Calculations on Mg$_{4}$Ni$_{9}$Ge$_{6}$ (P6/mmm) with DFT-r2SCAN yield a net magnetic moment μ of 0.00 μ_B/atom. With DFT-r2SCAN, we obtain for CuHg$_{2}$GaSe$_{4}$ (I$\bar{4}$2m) (temperature: 300) a four-phonon (4ph) share of scattering among the phonons responsible for heat transport at room temperature from the Peierls–Boltzmann equation in r2SCAN of 32.0 % and a phonon mean-free-path at a normalised accumulated thermal conductivity of 0.5 at room temperature (Peierls–Boltzmann equation, r²SCAN) of 7.1 nm. With DFT-r2SCAN, we obtain for CdSc2O4 (Fd-3m) (carriers: electrons, per-atom: 0.1) a superconducting critical temperature T$_{c}$ with 0.1 added electrons per atom in r2SCAN of 12.8 K, an anisotropic T$_{c}$ at a doping of 0.1 electrons per atom (r2SCAN) of 19.1 K, an electron-phonon coupling strength calculated with r2SCAN for 0.1 added electrons per atom of 0.97 and an α²F-weighted log-average phonon energy from r2SCAN with 0.1 excess electrons per atom of 17.3 meV. With DFT-r2SCAN, we obtain for a (0001)-oriented surface of MnNi$_{4}$Al$_{2}$Si (R$\bar{3}$m) a surface energy γ of 1.77 J/m². With r²SCAN with the coupling to phonons, we obtain for Ba4IrPt (R-3m) a Sommerfeld constant γ from r2SCAN of 9.05 mJ/(mol K²). Calculations on a (110)-oriented surface of RbSc$_{2}$F$_{7}$ (Cmmm) with DFT-r2SCAN (remark: perhaps lowered by a distortion) yield a surface energy γ of 1.20 J/m². With DFT-r2SCAN, we obtain for ZrW$_{2}$N$_{4}$ (Pbcn) (spin polarisation off) a volume per atom of 11.4 Å^3/atom. Calculations on Na$_{2}$PdH$_{4}$ (I4/mmm) with DFT-r2SCAN yield a net magnetic moment μ of 0.00 μ_B/atom. With DFT-r2SCAN, we obtain for hexagonal AlLa$_3$S$_7$Sc (P6$_3$, hexagonal) (remark: the magnetic order is undecided) a maximum on-site magnetic moment of 0.16 Bohr magnetons, a magnetization of 0.02 T and a magnitude of the spin polarization at the Fermi level of 44 %. With DFT-r2SCAN, we obtain for a (10$\bar{1}$0)-oriented surface of CoBO$_{3}$ (P$\bar{3}$1c) (spin polarisation off) a surface energy γ of 1.86 J/m². With AMSET without the carriers' screening of phonons (r²SCAN's bands fitted to HSE06's, with spin-orbit coupling), we obtain for Ga3PTe3 (Cc) (temperature: 900, bands: hse06, carriers: holes, doping: 19) a Seebeck coefficient calculated with AMSET at 900 K and a hole concentration of 10¹⁹ cm⁻³ of 371 μV K⁻¹. With DFT-r2SCAN, we obtain for Ti7Si4N13 (R-3m) a shear modulus μ of 94 GPa and an elastic modulus of 223 GPa. Calculations on FeCo$_{9}$ (P4/m) with DFT-r2SCAN yield a net magnetic moment μ of 1.93 μ_B/atom. With r²SCAN+U, we obtain for Ba$_{3}$WO$_{6}$ (I4/m) a ρ of 6.90 g cm⁻³ and an E$_{hull}$ (compound itself excluded from the hull) of 27 meV per atom. Calculations on In$_{3}$O$_{3}$N (R$\bar{3}$m) with DFT-r2SCAN yield a net magnetic moment μ of 0.00 μ_B/atom. Calculations on a (010)-oriented surface of Ta$_{6}$O (C2/m) with DFT-r2SCAN yield an electron work function of 3.60 eV.